1. reduced-density amorphous InGaZnO4 (ρ = 5.24 g cm⁻³), Zn atom (bonded to 4 O; 3.37 Å from the defect) at an O vacancy holding one H (charge +1; as H on metal; the missing O was bonded to 2 Ga and 1 Zn; nearest metals Ga at 1.7 Å, Ga at 1.8 Å, Zn at 3.4 Å, Ga at 3.9 Å and In at 3.9 Å): HSE06 on r2SCAN geometries (remark: such values missed their lab check; a learned potential made the glass) ⁶⁷Zn quadrupolar coupling constant C_Q 23.0 MHz